Compound & Symmetry & Case & Theory & Remark & Result & expt. \\
\hline
Cu$_2$Mg$_2$Sr$_3$As$_4$ & P$\bar{3}$m1, No. 164 & Pm substitutional on Sr ($\mathrm{Pm_{Sr}}$), Wyckoff position 1a (0, 0, 0) & hybrid DFT (HSE06) & 4f levels left out & transition level above valence band (+1/0) 0.65 eV; transition level below conduction band (+1/0) 0.34 eV; transition level above valence band (0/-1) 0.95 eV; transition level below conduction band (0/-1) 0.05 eV & - \\
anatase TiO2 & I41/amd & Nb on Ti's site & hybrid DFT (HSE06) & further charges may be stable & transition level above valence band (+1/0) 3.67 eV & TiO2 (phase not stated): defect level below the conduction band 0.05 eV (for Nb, donor, approximate ionization energy) \\
SrGeO3 & P-1 & C on O's site, site 2i at 0.31 0.63 0.67 & r2SCAN with HSE06 band edges & - & transition level above valence band (0/-1) 2.99 eV; transition level below conduction band (0/-1) 2.26 eV & - \\
LiNbO3-type TiMgO$_3$ & - & vacant Ti site ($\mathrm{Va_{Ti}}$) & hybrid DFT (HSE06) & further charges may be stable & transition level above valence band (+3/+2) 1.22 eV; transition level below conduction band (+3/+2) 3.89 eV; transition level above valence band (+2/+1) 1.23 eV; transition level below conduction band (+2/+1) 3.88 eV & - \\
1T-HfSe2 & P-3m1 & interstitial Hf & hybrid DFT (HSE06) & further charges may be stable & transition level above valence band (+2/+1) 1.13 eV; transition level below conduction band (+2/+1) 0.05 eV; transition level above valence band (+1/0) 1.17 eV; transition level below conduction band (+1/0) 0.01 eV & - \\
anti-K2NiF4-type Ca$_4$Sb$_2$O & - & H interstitial ($\mathrm{H_{i}}$) & DD-RSH-CAM & - & transition level above valence band (+1/-1) 0.72 eV; transition level below conduction band (+1/-1) 1.01 eV & - \\
LaAs2 & P21/c & Sn on As's site, site 4e at 0.28 0.62 0.45 & hybrid DFT (HSE06) & - & transition level above valence band (0/-1) 0.15 eV; transition level below conduction band (0/-1) 0.25 eV & - \\
HfSiO4 & I41/amd & Al on Si's site next to La on Hf's site & DFT (r2SCAN) & the host may rearrange around Al_Si–La_Hf(+1); Al_Si–La_Hf can rearrange into a lower defect & transition level above valence band (+1/0) -0.15 eV & - \\
Zr3N4 & Pnma & O on N's site, site 4c at 0.01 0.25 0.77 & r2SCAN with HSE06 band edges & further charges may be stable & transition level above valence band (+1/0) 1.98 eV & - \\
beta-Ga2O3 & C2/m & Sn on Ga's site next to a vacancy of O & PBE0 & at or just beyond a band edge in HSE06 & transition level above valence band (+1/-1) 4.67 eV; transition level below conduction band (+1/-1) 0.24 eV & - \\
Y$_2$SrSi$_3$O$_{10}$ & P$\bar{1}$, No. 2 & vanadium substitutional on Y, Wyckoff site 2i, x = 0.34, y = 0.24, z = 0.69 & r2SCAN with HSE06 band edges & - & transition level above valence band (+2/+1) 1.46 eV; transition level below conduction band (+2/+1) 5.35 eV; transition level above valence band (+1/0) 2.57 eV; transition level below conduction band (+1/0) 4.25 eV; transition level above valence band (0/-1) 4.53 eV; transition level below conduction band (0/-1) 2.28 eV & - \\
Ag2BeGeSe4 & I-4 & Ho on Ag's site, site 2c at 0 0.5 0.25 & hybrid DFT (HSE06) & further charges may be stable; 4f levels left out & transition level above valence band (+2/+1) 1.11 eV; transition level below conduction band (+2/+1) 0.58 eV; transition level above valence band (+1/0) 1.19 eV; transition level below conduction band (+1/0) 0.50 eV & - \\
ordered Ga$_{0.5}$Al$_{0.5}$N & Pmc2$_1$, No. 26 & N self-interstitial ($\mathrm{N_{i}}$) & r2SCAN with HSE06 band edges & further charges may be stable & transition level above valence band (+3/+2) 0.29 eV; transition level above valence band (+2/+1) 0.50 eV & - \\
γ-TeO$_2$ & - & Fe substitutional on Te ($\mathrm{Fe_{Te}}$) & r2SCAN with HSE06 band edges & - & transition level above valence band (+2/+1) 0.25 eV; transition level above valence band (+1/0) 1.01 eV & - \\
amorphous Si3N4 & - & Cd on Si's site, mean over sites & hybrid DFT (HSE06) & this method failed its lab check in oxides; a learned potential made the glass & transition level above valence band (-1/-2) 1.11 eV; transition level below conduction band (-1/-2) 3.10 eV & - \\
ordered Hf$_{0.5}$Ti$_{0.5}$O$_2$ & I4$_1$/a, No. 88 & Nb substitutional on Hf ($\mathrm{Nb_{Hf}}$) & r2SCAN with HSE06 band edges & further charges may be stable & transition level above valence band (+1/0) 3.62 eV; transition level below conduction band (+1/0) 1.34 eV & - \\
Ba3(AsO4)2 & R-3m & interstitial O & r2SCAN with HSE06 band edges & further charges may be stable & transition level above valence band (0/-2) 3.06 eV; transition level below conduction band (0/-2) 3.22 eV & - \\
RbZnH$_2$Se$_2$O$_6$Cl & P2/c, No. 13 & O self-interstitial ($\mathrm{O_{i}}$) & r2SCAN with HSE06 band edges & - & transition level above valence band (+2/+1) 0.88 eV & - \\
C$_7$H$_7$NO$_6$Sr & P$\bar{1}$, No. 2 & vacant N site ($\mathrm{Va_{N}}$) & DD-RSH-CAM & - & transition level above valence band (+1/0) 1.56 eV & - \\
hexagonal antiperovskite Ba$_3$SbN & - & vacant N site ($\mathrm{Va_{N}}$) & DD-RSH-CAM & further charges may be stable & transition level above valence band (+3/+2) 0.34 eV; transition level below conduction band (+3/+2) 1.16 eV; transition level above valence band (+2/+1) 1.16 eV; transition level below conduction band (+2/+1) 0.34 eV; transition level above valence band (+1/0) 1.50 eV; transition level below conduction band (+1/0) 0.00 eV & - \\
AlGaInSb$_3$ & Imm2, No. 44 & O substitutional on Sb ($\mathrm{O_{Sb}}$), 2b site (0, 0.5, 0.59) & hybrid DFT (HSE06) & - & transition level above valence band (+1/-1) 0.31 eV; transition level below conduction band (+1/-1) 0.64 eV & - \\
4H-SiC & - & Fe substitutional on C ($\mathrm{Fe_{C}}$), Wyckoff position 2a (0, 0, 0.19) & hybrid DFT (HSE06) & further charges may be stable & transition level above valence band (+2/+1) 1.16 eV; transition level below conduction band (+2/+1) 1.98 eV & - \\
glassy Zr–O (33.3 at.% Zr and 66.7 at.% O) & - & Fe substitutional on Zr ($\mathrm{Fe_{Zr}}$), mean value for the sites sampled & hybrid DFT (HSE06) & this method failed its lab check; a learned potential made the glass; the carrier often lies away from the defect & transition level above valence band (-2/-3) 4.98 eV; transition level below conduction band (-2/-3) 0.23 eV & - \\
Mg2HfO4 & C2/m & Hf on Mg's site & r2SCAN with HSE06 band edges & further charges may be stable & transition level above valence band (+2/+1) 4.29 eV; transition level below conduction band (+2/+1) 1.19 eV & - \\
ternary skutterudite Rh$_2$Ge$_3$Se$_3$ & - & F substitutional on Se ($\mathrm{F_{Se}}$), 18f site, fractional coordinates 0.02, 0.19, 0.33 & hybrid DFT (HSE06) & further charges may be stable & transition level above valence band (+1/-1) 0.70 eV; transition level below conduction band (+1/-1) 0.27 eV & - \\
Ga2SbAs & I-42d & Cr on Ga's site & hybrid DFT (HSE06) & - & transition level above valence band (0/-1) 0.42 eV; transition level below conduction band (0/-1) 0.65 eV & - \\
MgHg3Te4 & P-43m & interstitial Hg & r2SCAN+rVV10 with HSE06 band edges & further charges may be stable & transition level above valence band (+2/+1) 0.75 eV; transition level below conduction band (+2/+1) 0.01 eV; transition level above valence band (+1/0) 0.76 eV; transition level below conduction band (+1/0) 0.00 eV & - \\
CaMgAsO$_4$F & C2/c, No. 15 & antisite O on the F sublattice ($\mathrm{O_{F}}$) & hybrid DFT (HSE06) & - & transition level above valence band (+3/+2) 0.23 eV; transition level below conduction band (+3/+2) 6.09 eV; transition level above valence band (0/-1) 3.27 eV; transition level below conduction band (0/-1) 3.05 eV & - \\
monoclinic GeP & - & C substitutional on P ($\mathrm{C_{P}}$), Wyckoff site 4i, x = 0.34, y = 0, z = 0.32 & hybrid DFT (HSE06) & - & transition level above valence band (0/-1) 0.33 eV; transition level below conduction band (0/-1) 0.79 eV & - \\
ternary skutterudite Ge$_3$Ir$_2$S$_3$ & R$\bar{3}$, No. 148 & F substitutional on S ($\mathrm{F_{S}}$), 18f site, fractional coordinates 0.03, 0.19, 0.83 & hybrid DFT (HSE06) & - & transition level above valence band (+1/-1) 0.99 eV; transition level below conduction band (+1/-1) 0.60 eV & - \\
InNbO4 & C2/m & Ti on Nb's site & r2SCAN with HSE06 band edges & further charges may be stable & transition level above valence band (0/-1) 1.16 eV & - \\
NbInSr$_2$O$_6$ & P2$_1$/c, No. 14 & vacant O site ($\mathrm{Va_{O}}$), 4e Wyckoff site, (x, y, z) = (0.26, 0.73, 0.46) & DD-RSH-CAM & - & transition level above valence band (-1/-2) 5.64 eV; transition level below conduction band (-1/-2) 0.90 eV & - \\